{"formula": "trigonal InGaN2 (indium gallium nitride)", "sg": "No. 156", "case": "carbon-on-nitrogen substitution (next to 1 Ga and 3 In), biaxially strained by +0.75% in the ordered crystal's own (0001) plane, 1 out of 18", "xc": "LDA", "lattice parameter a [Å]": 3.349, "c-axis lattice parameter [Å]": 5.449, "mean dopant-site bond length (CN = 4) [Å]": 2.058, "volume change per atom [%]": 0.550}